DFT results

Ca2Ni3Sn [#166] by SevenNet-l3i5 (machine-learned potential) (remark: without LO-TO splitting) → top zone-centre optical mode 215 cm^-1
SiC [#187] by r²SCAN+rVV10 → lowest ω_opt(Γ) (< 0 if imaginary) 63.09 cm^-1, Tr(κL)/3 at 300 K 91.91 W m-1 K-1, κL perpendicular to c at 300 K 135.2 W m-1 K-1, isotopically pure lattice thermal conductivity κ_pure at 300 K, averaged over x, y and z 94.28 W m-1 K-1; vs lab value: SiC (4H, P63mc): thermal conductivity = 4.9 W/(cm K) (very high purity, lightly n-type); SiC (6H, P63mc): thermal conductivity = 4.9 W/(cm K) (single crystal, in the basal plane, 300 K, n-type, N impurity 1e17 per cm3, longitudinal heat flow)